According to r²SCAN+rVV10, the band of the bend of OH bonded to Ru and Si (mixed with the bend of CH bonded to two C and Ru; one mode per cell) at the reacting site after the step Ru(chd)(CO)3 → Ru(chd)(CO)2* + CO (chd = 1,3-cyclohexadiene) on α-cristobalite SiO2(101) with 4.9 single silanols per nm² (1.6 nm² cell) (remark: the product may have lower forms) has a share of the named motion in the band of 61 %.